Task: estimate the HSE06 hybrid DFT result for N substituting for S (site 1 of 6) in Hg2Zn5S6Se (Cm) (16.7% N).
Answer: calculated E_gap (HOMO-LUMO) 0.000 eV

Q: What does DFT (PBEsol) give for a neutral Sb_Ga center (next to 1 In, 1 P and 2 Sb) in In3Ga3P4Sb2 (P1) (supercell size: 36 atoms, reference: pure elements)?
A: The E_f is 1.17 eV.

Q: What does r2SCAN+SOC give for the (110) surface of Ba4Bi2S (C2/m) (8.9 Å slab)?
A: The calculated bandgap is 0.75 eV.

Task: estimate the r2SCAN meta-GGA result for a neutral H_i center in Sc4Sb3Se (Cmmm) (supercell size: 32 atoms, reference: pure elements).
Answer: E_f 0.59 eV